| compound | case | theory | remark | mean cation Bader charge in cation plane 1 [e] | mean cation Bader charge in cation plane 2 [e] | mean cation Bader charge in cation plane 3 [e] | mean cation Bader charge in cation plane 4 [e] | mean cation Bader charge in cation plane 5 [e] | mean cation Bader charge in cation plane 6 [e] |
|---|---|---|---|---|---|---|---|---|---|
| short-circuited metal-insulator-metal stack (metal: Pt(111), insulator: wurtzite Al₀.₆₇Sc₀.₃₃N(0001)) | 8 cation planes thick, ordered alloy with zigzag chains of the rarer cation, fcc Pt strained to fit the film, abrupt single-domain model, polarized from bottom to top, with one added N atom in the layer of cation plane 5 from the bottom, one per 55 Å², neutral cell, planes counted from the interface that the polarization points away from | r2SCAN+rVV10 | not checked against measurements | 2.23 | 2.23 | 2.23 | 2.23 | 2.23 | 2.23 |